{"formula": "gaseous VO2", "case": "name: vanadium dioxide", "xc": "binary-encounter-Bethe (BEB) theory on G0W0 levels//ωB97X-D3(BJ)", "remark": "not checked against measurements", "electron-impact ionization rate coefficient (Maxwellian electrons, kT = 2 eV) [m³/s]": 1.9e-16, "electron-impact ionization rate coefficient (Maxwellian electrons, kT = 3 eV) [m³/s]": 1.6e-15, "electron-impact ionization rate coefficient (Maxwellian electrons, kT = 5 eV) [m³/s]": 1e-14, "electron-impact ionization rate coefficient (Maxwellian electrons, kT = 10 eV) [m³/s]": 5e-14}
{"formula": "gaseous ZnCl(OMe)", "case": "name: chloro(methoxo)zinc", "xc": "binary-encounter-Bethe (BEB) theory on G0W0 levels//ωB97X-D3(BJ)", "remark": "not checked against measurements", "electron-impact ionization rate coefficient (Maxwellian electrons, kT = 2 eV) [m³/s]": 1.9e-16, "electron-impact ionization rate coefficient (Maxwellian electrons, kT = 3 eV) [m³/s]": 1.8e-15, "electron-impact ionization rate coefficient (Maxwellian electrons, kT = 5 eV) [m³/s]": 1.3e-14, "electron-impact ionization rate coefficient (Maxwellian electrons, kT = 10 eV) [m³/s]": 7e-14}
{"formula": "gaseous CoCl(CO)3", "case": "name: tricarbonylchlorocobalt", "xc": "binary-encounter-Bethe (BEB) theory on G0W0 levels//ωB97X-D3(BJ)", "remark": "not checked against measurements; a ground state's spin is unsure", "electron-impact ionization rate coefficient (Maxwellian electrons, kT = 2 eV) [m³/s]": 3.6e-16, "electron-impact ionization rate coefficient (Maxwellian electrons, kT = 3 eV) [m³/s]": 2.7e-15, "electron-impact ionization rate coefficient (Maxwellian electrons, kT = 5 eV) [m³/s]": 1.7e-14, "electron-impact ionization rate coefficient (Maxwellian electrons, kT = 10 eV) [m³/s]": 8.9e-14}
{"formula": "gaseous PH2(SiH3)", "case": "name: (silyl)phosphine", "xc": "binary-encounter-Bethe (BEB) theory on G0W0 levels//ωB97X-D3(BJ)", "remark": "not checked against measurements", "electron-impact ionization rate coefficient (Maxwellian electrons, kT = 2 eV) [m³/s]": 2.8e-16, "electron-impact ionization rate coefficient (Maxwellian electrons, kT = 3 eV) [m³/s]": 2.3e-15, "electron-impact ionization rate coefficient (Maxwellian electrons, kT = 5 eV) [m³/s]": 1.5e-14, "electron-impact ionization rate coefficient (Maxwellian electrons, kT = 10 eV) [m³/s]": 7.5e-14}